Calculated properties

With r2SCAN ΔSCF, we obtain for a Zn atom (neighbours O at 1.89, 1.97 and 2.02 Å; H at 1.65 Å; nearest metal Ga at 3.16 Å; 1.65 Å from the defect) at interstitial H (charge -1; as H on metal; nearest metals Zn at 1.7 Å, In at 1.9 Å, Ga at 3.1 Å, Ga at 3.4 Å and Zn at 3.4 Å) in low-density amorphous structure of InGaZnO4 at 5.53 grams per cubic centimetre (remark: not checked against measurements; a learned potential made the glass; usually not the lowest form at this charge; without the cell's charged background, about 0.2 eV higher per unit of positive charge) a XPS chemical shift ΔE_b of the Zn 2p level relative to its mean in the defect-free film of -0.21 eV.